Calculated properties

Within PET-OMAD-S (machine-learned potential), In5As4Sb in R3m (at 2 GPa) (remark: without LO-TO splitting) is found to have a top zone-centre optical mode of 227 1/cm. Within r²SCAN, InAl3P3As in P3m1, no. 156 (on the lattice of InAl3P3Sb) (remark: without LO-TO splitting) is found to have a top zone-centre optical mode of 423 1/cm.